DFT results

At the r2SCAN+rVV10//rev-vdW-DF2 level, MoF5(ads) → MoF4(ads) + F(ads) on MoSi2(112) (tetragonal, Si termination, I precoverage 5.6 nm⁻²) (lateral cell area: 1.24 nm²) (remark: the same calculation in rev-vdW-DF2 missed its lab check on clean surfaces' barriers; the surface itself rearranges; the layer rearranges into a higher form than its reference, and a lower one may exist; the search may have missed a lower arrangement of the layer; it binds differently on the clean surface; further bonds break past the saddle) shows a change in apparent activation energy relative to the clean surface, both measured from the gas phase of 2.24 eV.
According to r2SCAN+rVV10, a free-standing (111) film of 6 cation layers cut from polar orthorhombic (Pca21) ZrO2 (polar axis c, 1×2 cell, with 2 × (OH⁻ added on the positive face and H⁺ added on the negative face), doped with 1 Si for Zr per 92 Å² cell, dopants in the middle layers) (remark: not checked against measurements) has an energy to dissolve Si, consuming low cristobalite and producing monoclinic ZrO2 of 2.073 eV per Si.
According to HSE06 on r2SCAN geometries, substitutional Mg on the Si site at the C core of the basal 30° Shockley partial dislocation in carborundum (SiC) (No. 186) (4H polytype, Burgers vector 1/3⟨1-100⟩, line along ⟨11-20⟩, glide plane (0001), core structure: glide set, with its core atoms paired along the line, one defect per 12.3 Å of line) (remark: not checked against measurements) has a most stable charge state at the dislocation core with the Fermi level at mid-gap of -1 e, a ground-state charge of the defect in bulk material away from the dislocation, EF at the middle of the band gap of -2 e, an ε(0/-1) − E_VBM,bulk at the core of 0.88 eV, an ε(-1/-2) − E_VBM,bulk at the core of 1.84 eV, a (+1/0) transition level above the bulk valence band maximum for the defect in bulk material of 0.32 eV and a (0/-1) transition level above the bulk valence band maximum for the defect in bulk material of 0.68 eV.
At the r2SCAN+rVV10 level, an Al atom (bonded to 3 H and N, and to O of the surface) of intact adsorbed AlH3(NMe3) on hydroxylated α-Al2O3(0001), with 15.3 bridging OH per nm² (coverage 0.73 per nm²) shows a minimum Al–H bond length of 1.62 Å, a longest Al-H bond distance of 1.64 Å, a r(Al-N) of 2.22 Å, an aluminum–oxygen bond distance to the surface of 1.99 Å and a height above the topmost non-hydrogen atom of the adsorbate-free surface of 2.1 Å.
According to ωB97M-V/C-PCM//B3LYP-D4, the reaction producing Ga(OH)2(NH2)(H2O) plus GaF(OH)2(H2O) from Ga(OH)2(NHGaF(OH)(H2O))(H2O) and H2O in aqueous medium (1 M undissociated species in pure water, implicit solvent only) (remark: checked against only a few measurements) has a reaction Gibbs energy ΔrG at 25 °C of 0.2 kJ/mol.
At the r²SCAN level, an In atom (bonded to 5 O and 1 H; to 6 O without the defect; 2.09 Å from the defect) at an O vacancy holding one H (charge -1; as H on metal; the missing O was bonded to 3 In and 1 Zn; nearest metals In at 2.0 Å, In at 2.0 Å, Zn at 2.3 Å, In at 2.5 Å and In at 3.7 Å) in amorphous In-Ga-Zn-O (In:Ga:Zn = 5:1:3) (remark: not checked against measurements; a learned potential made the glass; it may ionize in a larger cell; metals trap two of the electrons, and in HSE06 such forms are almost never as stable as charge +1; without the cell's charged background, about 0.2 eV higher per unit of positive charge; with the core hole its sign may differ) shows an initial-state In 1s core-level binding energy shift relative to the In average in the defect-free film of -0.29 eV and an initial-state chemical shift of the In 1s XPS binding energy from the same atom's defect-free value of -0.32 eV.
According to optB88-vdW//rev-vdW-DF2, O2* → 2 O* over amidinate-covered Ru(0001) at a Me-amd density of 3.1 nm⁻² (1.59 nm² cell, Me-amd: N,N'-dimethylacetamidinate) (remark: not checked against measurements) has a surface reaction energy ΔE, each adsorbate in its own cell of -3.45 eV.
At the DD-r2SCAN level, interstitial oxygen paired with interstitial oxygen in indium gallium zinc oxide (InGaZnO4) (No. 10) (ordered cations, spin moment of 1 μB in the -1 charge state and 0 μB in the -2 charge state) (remark: one charge is never the lowest (negative U); the pair isn't bound at some charges; such values missed their lab check) shows a vertical defect-to-conduction-band transition energy, initial charge -2 of 2.66 eV, a vertical emission energy for radiative capture of a hole by the defect in charge state -2 of 1.42 eV and a vertical photoionisation energy for hole release from charge state -1 of 4.06 eV.
At the optB88-vdW on rev-vdW-DF2 geometries level, an ordered monolayer of the silanetriol C8H20O3Si (O-H* + R-Si(OH)3 → O-Si(OH)2R* + H2O, R = octyl) on Si(111), with one OH on each top Si atom (coverage 3.91 molecules nm⁻², 2 per surface cell) (remark: not checked against measurements; the silanes aren't cross-linked) shows an energy change per molecule on reaction of the gas with the uncoated surface (negative if energy is released) of -1.78 eV.
At the DD-r2SCAN level, Te on As's site next to a vacancy of Ga in zinc-blende GaAs (F-43m) (net spin 2 μB at charge 0 and 1 μB at charge -1) shows a ΔQ (0/-1) of 2.92 amu^½ Å and a largest shift in atomic position between the relaxed 0 and -1 charge states of 0.13 Å.
According to PBEsol on HSE06 geometries, Zn on Ga's site next to interstitial F in wurtzite GaN (P63mc) (charge -1, spin 1/2, about Cs symmetry, nucleus: Ga with 4 N at 1.94 to 1.96 Å, 1.94 Å from the atom with the most spin, mean of 2 alike) has an e²qQ/h for ⁶⁹Ga of 17.3 MHz and an integrated spin magnetization in the atom's Voronoi volume of -0.005 electrons.
At the HSE06 level, a lead-on-aluminum substitution in ordered Ga0.25Al0.75P (No. 215) (ordered structure, atoms exchanged with the bulk elements) (remark: a lower state may be missing; not checked against measurements) shows a defect formation energy at mid-gap of 2.37 eV, a favored charge state for the Fermi level at the gap center of 1 e, a defect formation energy at the valence band maximum (q = +1) of 1.21 eV, a defect formation energy at the valence band maximum (q = 0) of 3.10 eV and a defect formation energy at the valence band maximum (q = -1) of 5.36 eV.
At the RPBE on r2SCAN+rVV10 geometries level, (0001)-oriented wurtzite Al0.67Sc0.33N between short-circuited titanium-terminated TiN(111) electrodes (8 cation planes thick, ordered alloy with zigzag chains of the rarer cation, rock-salt TiN strained to fit the film, abrupt single-domain model, with 1/3 H added for each outermost cation at its top interface, polarized away from the top interface) (remark: not checked against measurements; the electrode is strained by up to 5.6%) shows an internal electric field along the film normal (positive along the polarization) of 5.5 MV/cm.
At the RPBE ΔSCF on r2SCAN+rVV10 geometries level, a Cl atom (bonded to W, and to Ti of the surface; Cl-W 2.41 Å, Cl-surface Ti 2.43 Å; one of 2 alike) of intact adsorbed WOCl4 on bare TiN(100) (coverage 0.86 per nm²) (remark: its lab check passed, but had no case like this) shows a Cl 2p3/2 core-level binding energy relative to EF (calibrated against one experimental peak) of 199.33 eV.
According to RPBE//rev-vdW-DF2, the decomposition of AlI* to Al* and I* on the (110) surface of CoAl, Al/Co-terminated and precovered with 6.6 O per nm² (lateral cell area: 0.91 nm²) (remark: this method puts whole depositions too far uphill) has a surface reaction energy ΔE, each adsorbate in its own cell of 0.66 eV.
According to HSE06 band edges on the r2SCAN+rVV10 line-up, a shorted MIM capacitor with a wurtzite AlN(0001) dielectric and Cr(111) electrodes (8 cation layers thick, bcc Cr strained to match the film, abrupt interfaces, single domain) (remark: this method missed its lab check; an electrode reconstructed) has an electron Schottky barrier height with polarization pointing away from the interface of 2.32 eV, an EC − EF at the interface that the polarisation points towards of 2.73 eV, a hole SBH at the interface on the tail side of the polarization vector of 3.36 eV and a hole Schottky barrier height with polarization pointing toward the interface of 2.95 eV.
According to rev-vdW-DF2, the reaction Ti(CH2)(CH3)Cp2* → Ti(CH3)Cp2* + CH2* on Si-terminated TiSi(210) (axes b < c < a) (remark: this method missed its lab check) has an ETS − EIS, with the adsorbed reactant as initial state of 0.79 eV.
At the LDA level, Mg-doped monoclinic Hf0.5Zr0.5O2 (P21/c) with 3.12% of cation sites doped, charge-compensating O vacancies on 1.56% of O sites and uncompensated O vacancies on a further 1.56% (zero pressure, one Zr16Hf15MgO62 SQS) (remark: not checked against measurements) shows a minimum pseudocubic lattice parameter of 5.069 Å, an intermediate pseudocubic lattice parameter of 5.149 Å and a longest pseudocubic lattice constant of 5.224 Å.
According to r2SCAN+rVV10, SiO2(101)-supported Nb_6 (α-cristobalite phase, 2.4 –OSiMe3 and 2.4 –OH per nm² of surface) (remark: this method missed its lab check; reactions weren't searched for, so a lower one may exist) has a relative energy of the surface-bond-cleaving geometry versus the lowest-lying intact geometry of -4.29 eV.
At the LAK on r2SCAN geometries level, an O atom (bonded to 1 In and 2 Ga; 3.66 Å from the defect) at an O vacancy (charge 0; the missing O was bonded to 1 In and 2 Ga; nearest metals In at 1.5 Å, Ga at 1.8 Å, Ga at 2.5 Å, Ga at 3.0 Å and Ga at 3.6 Å) in amorphous In-Ga-O with In:Ga = 1:1 (remark: such values missed their lab check; a learned potential made the glass) shows a NQCC C_Q for ¹⁷O of 4.87 MHz.
At the PBEsol ΔSCF on HSE06 geometries level, an O atom (bonded to 2 Si at 1.61 Å with an angle of 135°; 3.5 Å from the defect's centre; 2.2 Å into the amorphous SiO2 from the interface) at a Ge dangling bond (backed by two Ge and one Si) with added F (charge 0; 0.2 Å into the amorphous SiO2 from the interface) in a stack of SiO2 film on a relaxed Si0.25Ge0.75(001) substrate (remark: atoms' shifts narrowly missed their lab check; one small model of the interface; the alloy is an ordered stand-in) shows an O 1s chemical shift relative to the same atom in the absence of the defect of -0.10 eV, an initial-state contribution to the O 1s core-level shift relative to the same atom without the defect of -0.14 eV and a core-hole screening contribution to the O 1s shift with respect to the same atom in the absence of the defect of 0.04 eV.
According to r2SCAN + transition-state theory, a substitutional fluorine impurity (F_O) in amorphous In-Ga-Zn-O of composition In:Ga:Zn = 2:3:1 (mean of the values at the individual sites) (remark: a learned potential made the glass; not checked against measurements; a lower hop is often missed; one hop doesn't show how mobile it is) has a log₁₀ of the minimum-barrier F site-to-site hop rate (per s), charge +1, at 100 °C of -7.7, a log₁₀ of the minimum-barrier F site-to-site hop rate (per s), charge +1, at 250 °C of -1.8 and a log₁₀ of the minimum-barrier F site-to-site hop rate (per s), charge +1, at 400 °C of 1.5.
According to optB86b-vdW on r2SCAN geometries, an iron-on-aluminum substitution in purple gold (AuAl2) (No. 225) (Δμi ≤ 0 and vacancy E_f ≥ 0 as the only bounds on the rich limits, no limits from other compounds) (remark: not checked against measurements) has a heat of solution of bulk iron at the Au-rich limit of 1.05 eV and a heat of solution of bulk iron at the Al-rich limit of 1.71 eV.
At the LDA level, polar o-HfO2 co-doped on the cation sublattice with Mg (3.12%) and W (3.12%) (zero stress, one Hf30MgWO64 SQS supercell, best unconstrained minimum-energy path found for switching 32 f.u.) (remark: not checked against measurements) shows a ferroelectric switching barrier of 55.9 meV per formula unit.